DFT results

SG4 predicts that a neutral vacant Mg site in tetragonal Ca4Mg (I4/m) (25-atom cell) has an electronic density of states near the Fermi level (within about 0.4 eV) of 1.191 states/eV per atom.
DFT-PBEsol gives a substitutional N impurity at the C site in rhombohedral YScCS (R3m) (1 in 13) an electronic density of states near the Fermi level (within about 0.4 eV) of 0.094 states/eV per atom.
DFT-HSE06 predicts that a substitutional Sn impurity at the Mg site in tetragonal MgTiGa2 (P4/mmm) (1 in 8) has an electronic density of states near the Fermi level (within about 0.4 eV) of 0.332 states/eV per atom.
DFT-r2SCAN predicts that hexagonal CaFe6Ge6 (P6/mmm) (remark: doubtful: the run may have ended in a false, metastable or unconverged electronic or spin state) has an electronic density of states near the Fermi level (within about 0.4 eV) of 0.614 states/eV per atom and a largest on-site spin moment of 2.318 Bohr magnetons.
optPBE-vdW predicts that the neutral H interstitial in hexagonal Ti2RuAl3 (P63/mmc) (36-atom cell) has an electronic density of states near the Fermi level (within about 0.4 eV) of 0.909 states/eV per atom.
DFT-HSE06 predicts that a substitutional O impurity at the N site (next to 1 Hf and 5 Ti) in tetragonal HfTi2VN4 (P4mm) (1 in 16) has an electronic density of states near the Fermi level (within about 0.4 eV) of 0.328 states/eV per atom.
LAK gives B1 hafnium mononitride an electronic density of states near the Fermi level (within about 0.4 eV) of 0.287 states/eV per atom.
DFT-r2SCAN gives a substitutional Sn impurity at the Ta site in CuAl2-type Ta2Ni (1 in 16) an electronic density of states near the Fermi level (within about 0.4 eV) of 0.822 states/eV per atom.
r²SCAN+D3(BJ)+SOC predicts that monoclinic LuAg5 (C2/m) has an electronic density of states near the Fermi level (within about 0.4 eV) of 0.383 states/eV per atom.
DFT-r2SCAN gives orthorhombic As4Se3O4 (Amm2) an electronic density of states near the Fermi level (within about 0.4 eV) of 0.075 states/eV per atom.
DFT-PBEsol gives the neutral O interstitial in triclinic Sn3Si4C3 (P1) (30-atom cell) an electronic density of states near the Fermi level (within about 0.4 eV) of 0.175 states/eV per atom.
HSEsol predicts that Sn substituting for Al in Ti2AlC MAX phase (P63/mmc) (25% Sn) has an electronic density of states near the Fermi level (within about 0.4 eV) of 0.265 states/eV per atom.